Computed values

[r2SCAN] Sc3ZnN in Cmcm: average atomic basin volume of scandium from Bader analysis = 12.9 Å3, average atomic basin volume of zinc from Bader analysis = 30.8 Å3, average atomic basin volume of nitrogen from Bader analysis = 15.1 Å3
[r2SCAN] Cu2In3Ga in P-4m2 (remark: metallic, and in good metals electrons carry most of the heat): Wiedemann–Franz estimate of κe at T = 300 K = 110 W/m·K, B/G = 2.26, speed of sound (longitudinal) = 3.91 km/s, shear-wave speed cs = 2.07 km/s, average sound speed v_avg = 2.31 km/s, Debye temperature (ΘD) = 255 K, minimum lattice thermal conductivity κ_min = 0.62 W/m·K
[r2SCAN] PuOF2 in C2/c: volume = 16.2 Å³ per atom
[r2SCAN] Ca3Mg2Cu4 in C2/m: average atomic basin volume of calcium from Bader analysis = 16.1 Å3, average atomic basin volume of magnesium from Bader analysis = 11.6 Å3, average atomic basin volume of copper from Bader analysis = 31.5 Å3